rhombohedral TiRuBi2O6 (R-3) by r²SCAN -> calculated smallest direct gap 0.921 eV
tetragonal Ga9Ru5Eu2 (I4/mmm) by PBE+U -> volume 16.7 Å³/atom
α-AlNaO2, (0001)-plane biaxial strain: +2.4% by GLLB-SC -> hole mass (harmonic mean over directions) 2.178 m_e
orthorhombic ZnSiO3 (Imm2), initially of Imm2 symmetry by GGA-PBEsol -> energy of formation -2.14 eV/atom; vs observed: ZnSiO3 (phase not stated): formation enthalpy = -1262 kJ/mol